Relaxed structures from a DFT study of an O vacancy holding one H in amorphous In-Hf oxide (In:Hf = 5:1)

They can include metastable forms and reference structures, such as a clean host or a free molecule. Learned potentials proposed many of the starting structures, and made any amorphous part.

A periodic cell (HHf10In50O94, charge +1), relaxed in r2SCAN:
155
Lattice="12.5907 0 0 0 12.5907 0 0 0 12.5907" pbc="T T T"
O 11.533 3.519 0.002
In 8.3 7.813 0.005
O 7.233 3.821 0.076
In 9.441 3.93 0.089
In 2.254 9.639 0.19
O 6.311 7.161 0.521
In 11.206 10.249 0.456
In 6.923 1.573 0.593
O 9.183 5.998 0.63
In 10.422 0.887 0.745
O 2.037 7.595 0.718
O 2.133 2.062 0.893
O 6.495 12.179 0.861
O 4.955 2.286 0.978
Hf 0.982 0.362 1.11
O 1.016 5.177 1.195
In 8.068 10.949 1.216
In 3.014 5.881 1.29
Hf 0.086 7.29 1.287
In 5.84 4.234 1.593
In 4.858 11.116 1.617
O 0.032 11.258 1.776
O 12.006 1.529 2.008
In 12.142 3.824 2.104
H 8.499 8.025 2.083
O 11.407 8.733 2.056
O 3.2 9.914 2.056
O 9.866 3.633 2.199
O 6.374 9.733 2.339
O 9.129 0.837 2.422
O 3.773 4.207 2.414
O 9.623 10.632 2.526
In 3.37 2.028 2.599
O 6.952 2.499 2.645
In 6.038 7.599 2.562
O 11.488 6.006 2.69
In 9.336 5.659 2.757
O 4.422 0.125 2.948
O 6.884 5.636 2.906
O 4.048 6.865 2.93
O 1.017 7.722 3.231
O 1.765 0.503 3.268
In 9.635 8.739 3.411
In 12.477 10.05 3.498
Hf 8.78 2.506 3.65
In 2.951 8.56 3.677
O 0.641 3.192 3.789
O 7.298 12.051 4.003
In 6.017 1.089 4.138
In 12.396 1.081 4.064
In 9.435 12.024 4.11
In 3.977 4.943 4.279
O 4.336 2.678 4.449
In 3.106 11.784 4.445
O 8.839 4.399 4.502
O 1.684 10.123 4.548
In 6.595 10.187 4.48
O 9.164 6.928 4.593
In 12.23 6.895 4.602
O 6.285 7.945 4.613
O 10.289 1.56 4.69
O 4.458 10.071 4.703
O 11.681 11.674 4.656
O 11.244 8.846 4.918
O 8.597 9.707 4.976
In 7.216 5.987 5.118
O 7.573 2.026 5.294
O 2.266 5.015 5.38
O 11.711 4.961 5.369
O 4.736 0.236 5.679
Hf 0.693 3.771 5.716
O 5.266 5.494 5.711
O 3.147 7.901 5.744
O 12.578 1.794 6.08
O 9.535 11.911 6.229
In 9.822 4.954 6.301
In 5.132 8.486 6.34
In 4.061 2.126 6.438
O 0.603 7.367 6.401
In 9.227 8.286 6.428
O 2.436 11.828 6.55
In 1.859 9.524 6.586
In 11.291 10.762 6.717
In 10.556 1.261 6.797
O 6.358 10.521 6.812
O 2.133 2.657 7.007
O 7.68 4.796 6.986
In 2.536 6.351 7.045
O 7.327 7.621 7.024
In 7.682 2.622 7.296
O 10.456 6.718 7.284
Hf 4.626 11.694 7.448
In 1.283 0.69 7.546
O 10.073 3.247 7.51
O 0.692 4.952 7.6
O 3.74 9.789 7.64
Hf 8.008 11.566 7.605
O 5.538 2.929 7.657
In 5.535 5.05 7.716
O 0.213 9.82 7.778
O 9.517 9.858 7.867
O 11.832 12.539 7.902
O 8.796 0.867 7.993
O 4.756 7.206 7.976
O 6.351 0.19 8.066
Hf 12.342 6.76 8.145
O 3.797 0.926 8.194
O 3.442 4.946 8.46
O 1.661 7.535 8.784
In 1.755 3.652 8.881
In 6.901 7.578 9.016
O 0.204 2.29 9.262
In 3.593 8.526 9.327
O 7.387 2.545 9.431
Hf 5.331 1.522 9.486
In 10.887 3.424 9.456
O 11.416 8.016 9.559
O 4.664 11.557 9.587
O 1.439 12.432 9.592
O 6.174 5.709 9.682
O 8.208 11.247 9.676
O 11.895 5.264 9.784
O 5.785 9.064 9.942
In 0.357 9.391 10.005
In 9.705 9.64 10.034
Hf 12.081 0.255 10.098
O 10.484 1.47 10.107
In 8.527 0.896 10.233
O 8.549 7.605 10.309
O 11.45 10.916 10.271
O 5.022 3.368 10.456
In 4.092 5.376 10.508
O 2.34 9.864 10.484
In 7.153 4.177 10.635
O 9.343 4.572 10.599
Hf 3.009 11.912 10.7
In 10.387 6.573 10.804
In 6.341 11.059 10.837
O 3.771 1.148 10.89
O 2.174 4.164 10.906
O 6.556 0.599 10.964
O 3.827 7.351 11.036
In 0.357 4.773 11.745
In 5.324 8.495 11.945
O 10.031 8.829 11.976
O 12.292 0.463 12.116
In 3.57 2.83 12.097
O 11.868 6.486 12.232
O 7.283 9.702 12.215
O 4.472 10.414 12.168
O 8.863 1.823 12.271
O 0.267 9.189 12.267
O 4.323 4.919 12.583
O 9.708 11.656 12.574
O 2.264 11.835 12.587

A periodic cell (HHf10In50O94, charge +1), relaxed in HSE06:
155
Lattice="12.5907 0 0 0 12.5907 0 0 0 12.5907" pbc="T T T"
O 11.523 3.557 0.018
O 9.749 11.634 0.033
O 7.228 3.82 0.068
In 9.43 3.937 0.094
In 2.266 9.638 0.175
In 11.248 10.232 0.437
O 6.327 7.204 0.526
In 6.927 1.559 0.605
O 9.172 6.005 0.641
O 2.024 7.594 0.711
In 10.416 0.876 0.767
O 2.166 2.045 0.897
O 6.527 12.174 0.921
O 4.967 2.288 0.966
Hf 0.983 0.369 1.099
O 1.02 5.156 1.196
In 8.093 10.927 1.208
In 3.006 5.88 1.303
Hf 0.096 7.249 1.337
In 5.84 4.224 1.586
In 4.886 11.086 1.626
O 0.025 11.28 1.772
O 12.008 1.53 2.004
O 11.47 8.755 2.049
O 3.214 9.896 2.042
In 12.123 3.829 2.106
H 8.552 8.02 2.088
O 9.85 3.642 2.199
O 3.795 4.204 2.42
O 6.392 9.716 2.36
O 9.144 0.838 2.451
In 3.402 2.005 2.588
O 6.945 2.481 2.647
In 6.036 7.59 2.571
O 9.598 10.624 2.574
O 11.475 6 2.697
In 9.33 5.665 2.758
O 4.432 0.103 2.947
O 6.877 5.63 2.895
O 4.054 6.863 2.919
O 1.074 7.58 3.234
O 1.769 0.508 3.27
In 9.646 8.737 3.436
In 12.449 10.112 3.501
Hf 8.771 2.512 3.654
In 2.94 8.542 3.659
O 0.588 3.211 3.803
In 12.395 1.103 4.06
O 7.303 12.046 4.086
In 9.43 12.038 4.125
In 6.018 1.071 4.152
In 3.965 4.915 4.286
In 3.11 11.77 4.429
O 4.305 2.653 4.455
O 8.844 4.405 4.503
O 1.675 10.1 4.511
In 6.607 10.169 4.491
O 9.144 6.921 4.598
In 12.245 6.899 4.609
O 6.277 7.928 4.625
O 10.279 1.572 4.705
O 4.464 10.066 4.699
O 11.68 11.703 4.672
O 11.276 8.837 4.861
O 8.596 9.672 5.006
In 7.21 5.966 5.104
O 7.551 2.048 5.288
O 2.284 4.988 5.418
O 11.718 4.985 5.392
O 4.729 0.234 5.68
Hf 0.683 3.775 5.735
O 5.276 5.455 5.693
O 3.13 7.902 5.732
O 12.579 1.799 6.073
O 9.547 11.91 6.237
In 9.82 4.963 6.298
In 5.112 8.474 6.331
In 4.047 2.111 6.446
O 0.595 7.368 6.41
In 9.191 8.271 6.456
O 2.428 11.819 6.517
In 1.867 9.529 6.558
In 11.286 10.793 6.747
In 10.547 1.287 6.796
O 6.366 10.523 6.813
O 2.121 2.627 7.041
O 7.673 4.794 6.975
In 2.531 6.358 7.055
O 7.306 7.622 7.058
In 7.66 2.635 7.285
O 10.442 6.725 7.282
Hf 4.641 11.685 7.441
In 1.276 0.663 7.513
O 10.084 3.268 7.511
O 5.522 2.929 7.65
O 0.688 4.949 7.615
O 3.742 9.783 7.625
Hf 8.009 11.573 7.599
In 5.513 5.049 7.705
O 0.236 9.864 7.748
O 4.72 7.19 7.949
O 9.528 9.857 7.867
O 11.83 12.579 7.895
O 8.776 0.89 7.963
O 6.352 0.178 8.076
Hf 12.337 6.762 8.146
O 3.813 0.903 8.191
O 3.43 4.937 8.47
O 1.662 7.53 8.768
In 1.737 3.651 8.891
In 6.91 7.556 9.038
O 0.165 2.337 9.317
In 3.588 8.516 9.308
O 7.371 2.546 9.427
Hf 5.331 1.513 9.488
In 10.86 3.446 9.463
O 11.433 8.04 9.548
O 4.669 11.551 9.592
O 1.431 12.472 9.57
O 6.17 5.691 9.664
O 8.219 11.255 9.668
O 11.871 5.285 9.79
O 5.798 9.045 9.938
In 0.362 9.439 9.977
In 9.725 9.659 10.026
Hf 12.074 0.305 10.096
O 10.45 1.483 10.094
In 8.509 0.909 10.219
O 11.446 10.952 10.224
O 8.562 7.595 10.318
O 2.359 9.877 10.437
O 5.019 3.366 10.463
In 4.08 5.364 10.507
In 7.145 4.172 10.633
O 9.332 4.574 10.614
Hf 2.996 11.919 10.674
In 10.41 6.6 10.81
In 6.349 11.042 10.81
O 3.773 1.15 10.884
O 2.158 4.164 10.909
O 6.563 0.579 10.969
O 3.851 7.343 11.007
In 0.349 4.784 11.75
In 5.325 8.49 11.931
O 10.033 8.842 11.96
O 12.287 0.491 12.111
In 3.576 2.827 12.094
O 11.884 6.506 12.238
O 0.301 9.266 12.185
O 7.294 9.716 12.206
O 4.482 10.391 12.185
O 8.861 1.812 12.293
O 4.299 4.921 12.585
In 8.309 7.817 12.585
O 2.248 11.831 12.555

A periodic cell (HHf10In50O94, charge -1), relaxed in r2SCAN:
155
Lattice="12.5907 0 0 0 12.5907 0 0 0 12.5907" pbc="T T T"
In 9.462 3.897 0.035
O 7.255 3.795 0.088
O 9.704 11.541 0.056
In 2.28 9.72 0.203
O 9.354 6.053 0.276
In 11.255 10.173 0.448
In 6.931 1.488 0.581
O 6.339 7.123 0.551
In 10.404 0.79 0.753
O 2.091 7.688 0.778
O 2.104 2.075 0.898
O 6.576 12.076 0.875
O 4.941 2.213 0.955
Hf 0.967 0.369 1.065
O 1.142 5.102 1.108
In 3.07 5.91 1.254
In 8.098 10.732 1.275
Hf 0.206 7.172 1.408
In 5.789 4.122 1.568
H 8.472 8.705 1.594
In 4.876 11.117 1.647
O 12.58 11.319 1.778
O 11.997 1.548 1.977
In 12.238 3.772 2.033
O 11.609 8.696 1.992
O 9.851 3.695 2.131
O 3.095 10.096 2.144
O 9.17 0.814 2.444
O 3.692 4.185 2.401
O 6.291 9.676 2.367
In 3.318 2.044 2.632
O 6.971 2.422 2.603
In 6.016 7.533 2.586
O 9.717 10.502 2.643
In 9.559 5.792 2.665
O 11.707 5.84 2.668
O 4.415 0.146 2.935
O 4.007 6.923 2.894
O 6.352 5.455 3.082
O 1.75 0.505 3.252
O 1.167 7.47 3.29
In 9.571 8.494 3.463
In 12.354 10.109 3.491
Hf 8.795 2.549 3.608
In 2.936 8.585 3.663
O 0.691 3.177 3.776
In 12.386 1.109 4.041
O 7.283 11.989 3.966
In 6.034 1.061 4.115
In 9.417 11.988 4.09
In 4.076 5 4.22
O 4.389 2.69 4.428
O 8.84 4.429 4.418
In 3.077 11.727 4.367
O 1.598 10.079 4.524
In 6.598 10.127 4.514
O 6.311 7.896 4.624
O 10.297 1.611 4.659
In 12.326 6.892 4.664
O 4.441 10.053 4.706
O 11.682 11.72 4.699
O 11.281 8.777 4.829
O 8.593 9.598 4.988
In 7.197 5.843 5.061
O 9.085 6.79 5.209
O 7.58 2.038 5.254
O 2.346 4.983 5.39
O 11.745 4.986 5.391
O 4.737 0.229 5.65
Hf 0.735 3.794 5.701
O 3.137 7.89 5.73
O 5.225 5.575 5.776
O 12.577 1.824 6.051
O 9.505 11.919 6.196
In 9.815 5.059 6.294
In 4.062 2.122 6.4
In 5.122 8.379 6.366
O 0.623 7.383 6.482
O 2.441 11.8 6.483
In 9.094 8.271 6.619
In 1.875 9.499 6.565
In 10.541 1.315 6.747
In 11.272 10.795 6.722
O 6.39 10.603 6.766
O 2.129 2.618 6.984
O 7.619 4.78 7.001
In 2.559 6.333 7.078
O 7.126 7.797 7.185
In 7.673 2.639 7.27
Hf 4.642 11.687 7.4
In 1.268 0.65 7.452
O 10.053 3.294 7.457
O 10.467 6.696 7.509
O 5.519 2.909 7.644
O 0.718 4.934 7.62
O 3.783 9.782 7.617
Hf 8.001 11.608 7.598
In 5.529 5.038 7.738
O 0.25 9.921 7.749
O 11.807 0.004 7.849
O 9.527 9.906 7.873
O 8.796 0.902 7.951
O 4.587 7.134 8.012
O 6.35 0.216 8.06
O 3.786 0.897 8.152
Hf 12.341 6.743 8.232
O 3.444 4.855 8.473
O 1.667 7.542 8.838
In 1.761 3.594 8.87
In 6.849 7.593 9.155
O 0.147 2.335 9.273
In 3.567 8.517 9.346
O 7.357 2.527 9.409
In 10.846 3.471 9.414
Hf 5.311 1.52 9.462
O 1.4 12.488 9.513
O 11.459 8.07 9.585
O 4.685 11.62 9.596
O 6.16 5.702 9.712
O 8.188 11.283 9.671
O 11.884 5.286 9.829
In 0.375 9.492 9.938
O 5.673 9.075 9.97
In 9.722 9.665 10.021
Hf 12.044 0.318 10.056
O 10.44 1.5 10.064
O 11.394 11.005 10.147
In 8.498 0.906 10.214
O 8.57 7.665 10.282
O 2.393 9.947 10.369
O 5.046 3.358 10.464
O 9.314 4.501 10.542
In 4.078 5.354 10.494
In 7.15 4.152 10.642
Hf 2.962 11.959 10.611
O 3.708 1.207 10.821
In 6.319 11.075 10.844
O 2.196 4.134 10.885
In 10.439 6.647 10.938
O 6.524 0.621 10.992
O 3.816 7.314 11.078
In 0.396 4.816 11.696
O 10.107 8.814 11.903
In 5.307 8.467 11.993
O 12.258 0.48 12.086
In 3.55 2.823 12.102
O 0.364 9.48 12.077
O 7.214 9.697 12.125
O 12.095 6.62 12.204
O 8.874 1.761 12.268
O 4.404 10.341 12.26
O 11.569 3.573 12.548
O 2.268 11.92 12.509
O 4.345 4.887 12.571
In 8.312 7.854 12.565

A periodic cell (HHf10In50O94, charge -1), relaxed in HSE06:
155
Lattice="12.5907 0 0 0 12.5907 0 0 0 12.5907" pbc="T T T"
In 9.445 3.916 0.024
O 7.248 3.789 0.074
O 9.758 11.517 0.109
O 9.379 6.094 0.225
In 2.275 9.751 0.273
In 11.321 10.164 0.413
O 6.333 7.18 0.523
In 6.936 1.475 0.593
In 10.401 0.785 0.768
O 2.129 7.713 0.841
O 2.144 2.072 0.904
O 4.96 2.22 0.947
O 6.621 12.081 0.972
Hf 0.966 0.394 1.059
O 1.173 5.085 1.127
In 3.095 5.905 1.26
In 8.134 10.711 1.259
Hf 0.249 7.132 1.47
H 8.501 8.738 1.527
In 5.821 4.13 1.575
In 4.92 11.087 1.657
O 12.587 11.345 1.77
O 11.996 1.565 1.977
In 12.218 3.791 2.05
O 11.734 8.729 1.951
O 9.791 3.731 2.117
O 3.114 10.121 2.2
O 3.765 4.188 2.408
O 6.32 9.657 2.395
O 9.191 0.819 2.469
In 3.373 2.012 2.606
O 6.958 2.407 2.615
In 6.04 7.53 2.58
In 9.528 5.809 2.662
O 11.682 5.833 2.673
O 9.7 10.469 2.699
O 4.435 0.122 2.935
O 6.595 5.512 2.947
O 4.046 6.888 2.908
O 1.756 0.516 3.243
O 1.223 7.347 3.331
In 9.546 8.477 3.518
In 12.329 10.137 3.48
Hf 8.788 2.56 3.612
In 2.94 8.547 3.658
O 0.621 3.203 3.808
In 12.385 1.123 4.034
In 6.039 1.037 4.129
O 7.296 11.982 4.051
In 9.419 11.997 4.092
In 3.958 4.954 4.256
In 3.07 11.689 4.317
O 4.311 2.664 4.441
O 8.867 4.426 4.436
O 1.586 10.042 4.493
In 6.604 10.109 4.53
O 6.287 7.87 4.637
O 10.291 1.625 4.67
In 12.33 6.891 4.684
O 4.447 10.042 4.721
O 11.691 11.734 4.697
O 11.294 8.751 4.772
In 7.19 5.804 5.021
O 8.575 9.562 5.036
O 7.553 2.062 5.243
O 9.038 6.777 5.256
O 11.73 5.014 5.427
O 2.299 4.969 5.456
O 4.744 0.227 5.649
Hf 0.681 3.784 5.745
O 5.24 5.47 5.704
O 3.113 7.876 5.721
O 12.575 1.808 6.045
O 9.527 11.921 6.19
In 9.795 5.07 6.315
In 4.029 2.091 6.408
In 5.101 8.361 6.354
O 2.441 11.789 6.432
O 0.594 7.381 6.505
In 1.889 9.508 6.531
In 10.531 1.344 6.748
In 9.043 8.254 6.66
In 11.275 10.832 6.734
O 6.408 10.61 6.764
O 2.101 2.582 7.029
O 7.59 4.763 6.999
In 2.523 6.343 7.11
O 7.087 7.817 7.232
In 7.628 2.64 7.256
In 1.266 0.604 7.419
Hf 4.66 11.672 7.376
O 10.077 3.318 7.465
O 10.441 6.708 7.531
O 5.482 2.899 7.633
O 3.798 9.764 7.589
Hf 8.012 11.618 7.574
O 0.676 4.917 7.664
In 5.492 5.029 7.705
O 0.278 9.974 7.704
O 11.805 0.043 7.847
O 8.771 0.93 7.903
O 9.546 9.909 7.858
O 4.541 7.09 7.955
O 6.35 0.194 8.068
O 3.791 0.855 8.143
Hf 12.316 6.74 8.246
O 3.42 4.837 8.481
O 1.665 7.522 8.826
In 1.74 3.583 8.89
In 6.868 7.556 9.189
In 3.563 8.496 9.315
O 0.101 2.397 9.361
O 7.311 2.498 9.394
In 10.809 3.497 9.433
Hf 5.303 1.491 9.459
O 1.391 12.541 9.498
O 11.493 8.12 9.575
O 8.217 11.296 9.645
O 4.692 11.62 9.605
O 6.146 5.674 9.682
O 11.82 5.328 9.88
In 0.4 9.554 9.886
O 10.402 1.499 10.039
O 5.671 9.043 9.951
In 9.759 9.689 9.992
Hf 12.037 0.371 10.059
O 11.405 11.039 10.117
In 8.477 0.923 10.206
O 8.592 7.69 10.282
O 2.415 9.981 10.251
O 5.034 3.345 10.466
O 9.251 4.413 10.549
In 4.067 5.335 10.485
In 7.12 4.121 10.63
Hf 2.945 11.961 10.591
O 3.707 1.206 10.813
In 6.35 11.05 10.757
O 2.183 4.132 10.896
O 6.532 0.586 11.003
In 10.518 6.75 11.006
O 3.819 7.298 11.034
In 0.399 4.822 11.714
O 10.127 8.839 11.876
In 5.274 8.471 11.966
O 0.43 9.583 12.004
O 12.246 0.52 12.087
In 3.568 2.819 12.096
O 7.189 9.735 12.103
O 12.195 6.664 12.218
O 8.87 1.742 12.288
O 4.353 10.293 12.311
In 8.297 7.878 12.524
O 2.254 11.932 12.489
O 11.558 3.63 12.586
O 4.341 4.887 12.566

A periodic cell (HHf10In50O94, charge +1), relaxed in r2SCAN:
155
Lattice="12.5907 0 0 0 12.5907 0 0 0 12.5907" pbc="T T T"
O 11.514 3.501 -0.001
O 4.348 4.945 0.004
In 9.432 3.833 0.07
O 7.26 3.859 0.086
In 2.295 9.62 0.109
H 10.282 6.215 0.517
O 6.462 7.152 0.502
In 11.274 10.239 0.46
In 6.875 1.541 0.553
O 9.303 6.02 0.616
O 1.98 7.57 0.629
In 10.439 0.841 0.746
O 6.479 12.128 0.796
O 2.13 2.067 0.9
O 4.941 2.29 0.955
Hf 0.999 0.356 1.089
O 1.04 5.089 1.144
In 3.013 5.889 1.285
In 8.114 11.008 1.273
Hf 0.146 7.155 1.398
In 5.839 4.199 1.61
In 4.872 11.05 1.637
O 12.582 11.331 1.817
O 12.011 1.542 2.003
O 11.646 8.725 1.982
O 3.179 9.867 2.015
In 12.138 3.774 2.102
O 9.803 3.628 2.18
O 6.422 9.681 2.32
O 9.152 0.726 2.415
O 3.76 4.199 2.406
O 9.714 10.517 2.503
In 3.363 2.015 2.601
O 6.948 2.423 2.616
In 6.114 7.553 2.559
O 11.494 5.892 2.694
O 4.415 0.097 2.917
O 6.903 5.578 2.938
In 9.321 5.643 2.912
O 4.113 6.859 2.87
O 1.197 7.347 3.222
O 1.764 0.493 3.269
In 9.53 8.54 3.261
In 12.369 10.085 3.514
Hf 8.775 2.442 3.634
In 2.97 8.517 3.646
O 0.65 3.194 3.801
O 7.3 11.987 3.884
In 6.014 1.03 4.117
In 12.397 1.073 4.057
In 9.441 11.904 4.114
In 3.954 4.942 4.266
O 4.339 2.667 4.43
In 3.085 11.736 4.403
O 8.861 4.278 4.531
O 1.639 10.033 4.48
In 6.615 10.141 4.474
In 12.287 6.853 4.602
O 6.277 7.917 4.622
O 4.457 10.056 4.631
O 10.298 1.518 4.656
O 11.194 8.689 4.728
O 11.669 11.661 4.736
O 8.637 9.651 4.888
O 9.121 6.739 4.992
In 7.151 5.962 5.188
O 7.562 1.953 5.285
O 2.275 5.009 5.409
O 11.72 4.977 5.411
O 4.723 0.221 5.656
Hf 0.692 3.777 5.727
O 5.204 5.474 5.743
O 3.172 7.892 5.719
O 12.577 1.803 6.061
O 9.484 11.922 6.229
In 9.802 5.042 6.314
In 4.043 2.121 6.411
O 0.611 7.436 6.392
In 9.232 8.304 6.449
In 5.141 8.483 6.354
In 1.865 9.492 6.545
O 2.415 11.796 6.49
In 10.527 1.325 6.758
O 6.377 10.573 6.765
In 11.262 10.859 6.822
O 2.119 2.651 7.024
O 7.618 4.795 7.026
In 2.591 6.356 7.058
O 7.28 7.719 7.058
In 7.652 2.631 7.272
O 10.471 6.733 7.442
Hf 4.634 11.707 7.431
In 1.288 0.671 7.494
O 10.059 3.298 7.492
O 0.719 4.982 7.614
O 3.778 9.802 7.601
Hf 7.985 11.607 7.619
O 5.503 2.916 7.653
O 0.248 9.915 7.749
In 5.516 5.039 7.758
O 11.809 0.052 7.895
O 9.511 9.892 7.879
O 8.795 0.905 7.985
O 4.723 7.193 7.98
O 6.341 0.228 8.056
Hf 12.398 6.804 8.137
O 3.768 0.905 8.161
O 3.448 4.931 8.492
O 1.735 7.571 8.727
In 1.755 3.662 8.896
In 6.906 7.606 9.038
O 0.165 2.368 9.315
In 3.625 8.553 9.323
O 7.372 2.58 9.417
In 10.859 3.486 9.433
Hf 5.301 1.55 9.47
O 11.513 8.092 9.541
O 4.681 11.625 9.606
O 1.403 12.473 9.551
O 6.17 5.75 9.711
O 8.174 11.302 9.694
O 11.93 5.307 9.812
In 0.373 9.57 9.925
O 5.794 9.097 9.952
Hf 12.053 0.36 10.088
O 10.444 1.549 10.128
In 9.69 9.74 10.062
O 11.381 11.037 10.144
In 8.501 0.931 10.215
O 8.571 7.667 10.311
O 2.405 9.934 10.386
O 5.029 3.398 10.462
In 4.08 5.407 10.525
In 7.142 4.203 10.639
O 9.347 4.614 10.613
In 10.428 6.652 10.658
Hf 2.979 11.969 10.654
O 3.707 1.226 10.836
O 2.164 4.203 10.922
In 6.315 11.109 10.908
O 6.522 0.664 10.971
O 3.848 7.385 11.061
In 0.312 4.78 11.738
In 5.393 8.47 11.949
O 10.111 8.833 11.947
O 12.301 0.48 12.105
In 3.544 2.868 12.098
O 0.332 9.44 12.059
O 7.332 9.748 12.213
O 4.49 10.354 12.195
O 8.837 1.766 12.289
O 11.703 6.461 12.34
In 8.366 7.92 12.582
O 9.74 11.616 12.566
O 2.295 11.861 12.557

A periodic cell (HHf10In50O94, charge +1), relaxed in HSE06:
155
Lattice="12.5907 0 0 0 12.5907 0 0 0 12.5907" pbc="T T T"
O 11.512 3.549 0.015
O 9.768 11.595 0.031
In 9.429 3.837 0.068
O 7.265 3.864 0.075
In 2.283 9.651 0.131
In 11.299 10.216 0.434
H 10.283 6.26 0.468
O 6.459 7.197 0.504
In 6.885 1.517 0.569
O 9.309 6.066 0.553
O 1.996 7.593 0.643
In 10.435 0.825 0.772
O 2.162 2.053 0.905
O 4.959 2.287 0.946
O 6.513 12.12 0.873
Hf 0.992 0.368 1.08
O 1.061 5.091 1.128
In 8.121 10.945 1.249
In 3.021 5.89 1.283
Hf 0.165 7.142 1.414
In 5.836 4.181 1.593
In 4.897 11.031 1.661
O 12.566 11.349 1.8
O 11.699 8.745 1.943
O 12.013 1.555 1.995
O 3.173 9.9 2.032
In 12.138 3.793 2.096
O 9.786 3.674 2.171
O 6.432 9.655 2.343
O 3.775 4.198 2.409
O 9.192 0.742 2.467
O 9.646 10.46 2.547
In 3.387 1.997 2.596
O 6.955 2.399 2.614
In 6.102 7.539 2.574
O 11.525 5.884 2.69
O 4.427 0.089 2.926
O 6.838 5.558 2.913
In 9.351 5.701 2.875
O 4.1 6.876 2.855
O 1.21 7.336 3.231
O 1.764 0.5 3.267
In 9.526 8.512 3.367
In 12.376 10.103 3.492
Hf 8.781 2.475 3.634
In 2.966 8.521 3.64
O 0.604 3.216 3.809
In 12.388 1.094 4.046
O 7.304 11.977 3.965
In 6.03 1.018 4.128
In 9.434 11.904 4.109
In 3.943 4.911 4.271
O 4.306 2.651 4.44
In 3.093 11.73 4.392
O 8.841 4.347 4.498
O 1.639 10.039 4.471
In 6.628 10.118 4.496
In 12.308 6.864 4.607
O 6.289 7.885 4.637
O 4.468 10.049 4.631
O 10.306 1.586 4.678
O 11.244 8.698 4.686
O 11.656 11.677 4.703
O 8.632 9.617 4.961
In 7.163 5.876 5.123
O 9.092 6.748 5.124
O 7.552 2.002 5.271
O 2.285 4.992 5.432
O 11.726 5.009 5.434
O 4.732 0.226 5.66
Hf 0.684 3.78 5.738
O 5.22 5.444 5.716
O 3.157 7.889 5.712
O 0.001 1.798 6.049
O 9.506 11.932 6.219
In 9.802 5.06 6.326
In 5.133 8.436 6.349
In 4.036 2.104 6.421
O 0.602 7.433 6.404
In 9.15 8.282 6.548
In 1.882 9.496 6.529
O 2.43 11.794 6.471
In 10.53 1.346 6.755
O 6.396 10.601 6.762
In 11.269 10.876 6.799
O 2.113 2.623 7.046
O 7.602 4.78 7.018
In 2.586 6.354 7.069
O 7.205 7.781 7.139
In 7.635 2.635 7.268
Hf 4.658 11.696 7.421
In 1.283 0.643 7.461
O 10.077 3.318 7.49
O 10.452 6.72 7.513
O 0.723 4.974 7.623
O 3.797 9.785 7.588
Hf 7.999 11.618 7.605
O 5.495 2.908 7.65
In 5.501 5.03 7.736
O 0.269 9.957 7.714
O 11.809 0.071 7.878
O 9.538 9.905 7.878
O 8.785 0.927 7.955
O 4.664 7.155 7.963
O 6.352 0.218 8.074
Hf 12.393 6.795 8.14
O 3.791 0.883 8.165
O 3.44 4.902 8.493
O 1.729 7.566 8.722
In 1.741 3.65 8.898
In 6.874 7.578 9.092
In 3.607 8.535 9.31
O 0.132 2.401 9.352
O 7.361 2.563 9.419
In 10.836 3.496 9.436
Hf 5.308 1.531 9.476
O 11.533 8.114 9.538
O 1.4 12.509 9.529
O 4.689 11.614 9.611
O 6.161 5.714 9.695
O 8.19 11.301 9.684
O 11.922 5.309 9.82
In 0.388 9.599 9.89
O 5.774 9.07 9.979
In 9.732 9.764 10.036
Hf 12.053 0.398 10.083
O 10.416 1.549 10.111
O 11.399 11.061 10.123
In 8.489 0.929 10.209
O 8.581 7.633 10.289
O 2.418 9.944 10.351
O 5.032 3.382 10.473
In 4.069 5.375 10.513
In 7.135 4.182 10.636
O 9.34 4.597 10.615
In 10.454 6.662 10.646
Hf 2.968 11.974 10.628
O 3.72 1.217 10.839
O 2.153 4.184 10.918
In 6.319 11.079 10.872
O 6.537 0.627 10.988
O 3.854 7.352 11.028
In 0.315 4.792 11.735
O 10.082 8.856 11.919
In 5.335 8.461 11.964
O 0.357 9.501 12.009
O 12.29 0.514 12.099
In 3.552 2.854 12.096
O 7.319 9.751 12.201
O 4.483 10.337 12.231
O 8.843 1.756 12.316
O 11.728 6.488 12.327
In 8.332 7.905 12.472
O 2.272 11.869 12.523
O 4.331 4.935 12.588
